Calculated properties

- Cu2ScAlO4 (copper scandium aluminum oxide) (space group P-6m2), under biaxial strain of +3% in the (11-20) plane: DFT-PBEsol (remark: doubtful) direction-averaged hole mass m_h (harmonic mean) 2.272 m₀